Compound & System & Theory & Remark & Result \\
\hline
hydrogenated amorphous silicon carbon nitride (SiCN:H) with 39 at.% H (model composition Si₃₆N₂₂C₂₈H₅₄) & reaction Si-C + CH3OH → Si-OCH3 + H-C of one molecule with one Si-C bond, molecule alongside one representative 1.87 Å linkage but not yet reacted, for attack on Si (linked to 1 N, 3 C) with C leaving (linked to 2 H, 2 Si, at 105°/113°/117° to the bond) & r2SCAN+rVV10 & the glass is a bond-switching model & interatomic distance from the attacked Si center to the leaving-group C 1.87 angstrom; Si–O_mol distance at the attacked Si 5.17 angstrom; internuclear distance r from the transferred H to the O of the attacking molecule 0.97 angstrom; interatomic distance between the departing C and the migrating H 5.16 angstrom \\
H-containing amorphous SiBCN (8 at.% H, simulated as Si₂₈B₂₄N₅₄C₈H₁₀) & reaction Si-C + H2 → Si-H + H-C of one molecule with one Si-C bond, at one 1.77 Å bond picked for a low transition state and for a low product, with the attacked Si bonded to 2 N and 1 C, and the leaving C to 1 B and 2 Si at angles of 110° and 117° to the bond, in the product & r2SCAN+rVV10 & the glass is a bond-switching model; other bonds change too; the attacked bond doesn't fully break & interatomic distance from the attacked Si center to the leaving-group C 1.90 angstrom; distance between the attacked Si and the attacking H of the molecule 1.48 angstrom; attacking hydrogen–transferred hydrogen separation 2.69 angstrom; interatomic distance between the departing C and the migrating H 1.11 angstrom \\
amorphous organosilicate dielectric (SiCOH) averaging 0.67 methyl groups per silicon atom (simulated as Si₂₇C₁₈O₄₅H₅₄) & reaction Si-CH3 + CH3OH → Si-OCH3 + CH4 of one molecule with one Si-CH3 bond, at one 1.84 Å bond picked for a low transition state and for a low product, with the attacked Si bonded to 3 O and 1 C, and the leaving C to 3 H and 1 Si at angles of 109°, 112° and 112° to the bond, with the molecule beside it, before it reacts & r2SCAN+rVV10 & the glass is a bond-switching model & interatomic distance from the attacked Si center to the leaving-group C 1.84 angstrom; Si–O_mol distance at the attacked Si 4.47 angstrom; internuclear distance r from the transferred H to the O of the attacking molecule 0.97 angstrom; interatomic distance between the departing C and the migrating H 3.90 angstrom \\
hydrogenated amorphous silicon carbon nitride (SiCN:H) with 21 at.% H (model composition Si₄₆N₃₂C₂₆H₂₈) & reaction Si-C + NH3 → Si-NH2 + H-C of one molecule with one Si-C bond, at one 1.91 Å bond picked for a low product, with the attacked Si bonded to 2 N and 2 C, and the leaving C to 1 H and 3 Si at angles of 84°, 114° and 122° to the bond, with the molecule beside it, before it reacts & r2SCAN+rVV10 & the glass is a bond-switching model & interatomic distance from the attacked Si center to the leaving-group C 1.94 angstrom; Si–N_mol distance at the attacked Si 2.20 angstrom; internuclear distance r from the transferred H to the N of the attacking molecule 1.03 angstrom; interatomic distance between the departing C and the migrating H 2.51 angstrom \\
H-containing amorphous SiOCN (11 at.% H, simulated as Si₄₀O₄₀N₁₈C₁₀H₁₄) & reaction Si-C + HF → Si-F + H-C of one molecule with one Si-C bond, at one 1.98 Å bond picked for a low product, with the attacked Si bonded to 3 O and 1 C, and the leaving C to 2 H and 2 Si at angles of 101°, 102° and 140° to the bond, with the molecule beside it, before it reacts & r2SCAN+rVV10 & the glass is a bond-switching model & interatomic distance from the attacked Si center to the leaving-group C 1.98 angstrom; Si–F_mol distance at the attacked Si 4.94 angstrom; internuclear distance r from the transferred H to the F of the attacking molecule 0.95 angstrom; interatomic distance between the departing C and the migrating H 4.20 angstrom \\
Si₄₀C₄₄H₆₀ model of a-SiC:H at 42 at% H & reaction Si-C + H2O → Si-OH + H-C of one molecule with one Si-C bond, at one 1.91 Å bond picked for a low product, with the attacked Si bonded to 1 H and 3 C, and the leaving C to 1 H and 3 Si at angles of 101°, 103° and 131° to the bond, with the molecule beside it, before it reacts & r2SCAN+rVV10 & the glass is a bond-switching model & interatomic distance from the attacked Si center to the leaving-group C 1.92 angstrom; Si–O_mol distance at the attacked Si 3.77 angstrom; internuclear distance r from the transferred H to the O of the attacking molecule 0.97 angstrom; interatomic distance between the departing C and the migrating H 4.29 angstrom \\
H-free a-SiO_xC_y with 9 at.% C (cell composition Si₄₂C₁₀O₆₄) & reaction Si-C + HF → Si-F + H-C of one molecule with one Si-C bond, at one 1.89 Å bond picked as typical, with the attacked Si bonded to 2 O and 2 C, and the leaving C to 4 Si at angles of 82°, 112° and 120° to the bond, with the molecule beside it, before it reacts & r2SCAN+rVV10 & the glass is a bond-switching model & interatomic distance from the attacked Si center to the leaving-group C 1.89 angstrom; Si–F_mol distance at the attacked Si 4.28 angstrom; internuclear distance r from the transferred H to the F of the attacking molecule 0.94 angstrom; interatomic distance between the departing C and the migrating H 5.31 angstrom \\
organosilicate glass (SiCOH) with 25% of its bridges as Si-CH₂-Si (Si₃₂C₁₆O₄₈H₃₂ model) & reaction Si-C + H2 → Si-H + H-C of one molecule with one Si-C bond, at one 1.87 Å bond picked for a low product, with the attacked Si bonded to 2 O and 2 C, and the leaving C to 2 H and 2 Si at angles of 107°, 111° and 116° to the bond, with the molecule beside it, before it reacts & r2SCAN+rVV10 & the glass is a bond-switching model & interatomic distance from the attacked Si center to the leaving-group C 1.87 angstrom; distance between the attacked Si and the attacking H of the molecule 5.53 angstrom; attacking hydrogen–transferred hydrogen separation 0.75 angstrom; interatomic distance between the departing C and the migrating H 6.23 angstrom \\